Calculated properties

According to r²SCAN, BiCdAu$_{2}$ (space group P4/mmm) has a bulk modulus of 88 GPa.
According to r²SCAN+rVV10, PbDy2Te4 (space group Pnma) has a bulk modulus of 41 GPa.
According to r²SCAN, PtZr$_{3}$N (space group Cmcm) has a bulk modulus of 179 GPa.
According to r²SCAN, Sc$_{15}$SrGe$_{32}$ (space group Cm) has a bulk modulus of 81 GPa.
At the r²SCAN+rVV10 level, GaS$_{2}$ (space group P$\bar{1}$) shows a bulk modulus of 26 GPa.
According to r²SCAN, La3O3Se (space group R-3) has a bulk modulus of 84 GPa.
According to r²SCAN+rVV10, Cr$_{2}$MgF$_{12}$ (space group P$\bar{1}$) has a bulk modulus of 26 GPa.
At the r²SCAN level, NaSrYWO6 (space group P21) shows a bulk modulus of 119 GPa.
According to r²SCAN, Pd$_{4}$Ge (space group Cmmm) has a bulk modulus of 164 GPa.
According to r²SCAN+rVV10, BaPtP$_{2}$O$_{8}$ (space group C2/m) has a bulk modulus of 78 GPa.
At the GGA-PBEsol level, Pb$_{3}$La$_{4}$ (space group I$\bar{4}$3d) shows a bulk modulus of 49 GPa.
At the r²SCAN+U level, Cr$_{3}$FeMn$_{2}$O$_{8}$ (space group R$\bar{3}$m) shows a bulk modulus of 184 GPa.
According to r²SCAN+rVV10, Rh$_{2}$Pt$_{3}$Se$_{10}$ (space group P$\bar{3}$m1) has a bulk modulus of 55 GPa.
At the r²SCAN level, Zn$_{4}$Ni$_{2}$Ti$_{5}$ (space group I4/mmm) shows a bulk modulus of 125 GPa.
At the GGA-PBEsol level, TiHf$_{12}$N$_{7}$ (space group R$\bar{3}$) shows a bulk modulus of 187 GPa.
At the r²SCAN level, ordered Hf$_{0.5}$Zr$_{0.5}$TiAs (space group I4mm) shows a bulk modulus of 148 GPa.
According to r²SCAN, Mg2AlCr3S8 (space group R-3m) has a bulk modulus of 88 GPa.
At the r²SCAN level, AlMgSc$_{3}$ (space group Cmcm) shows a bulk modulus of 64 GPa.
According to r²SCAN+rVV10, ordered Mg$_{0.5}$Zn$_{0.5}$Te (space group P$\bar{4}$m2) has a bulk modulus of 45 GPa.
According to r²SCAN+rVV10, Sn$_{3}$CaTe$_{4}$ (space group R$\bar{3}$m) has a bulk modulus of 45 GPa.
At the r²SCAN+rVV10 level, Mg$_{3}$Li$_{13}$ (space group Amm2) shows a bulk modulus of 17 GPa.
At the r²SCAN+rVV10 level, ZnEu$_{2}$Na (space group P4/mmm) shows a bulk modulus of 18 GPa.
According to r²SCAN+rVV10, BiYTe$_{3}$ (space group R$\bar{3}$m) has a bulk modulus of 28 GPa.
At the r²SCAN level, shandite Sn$_{2}$Ni$_{3}$S$_{2}$ shows a bulk modulus of 82 GPa.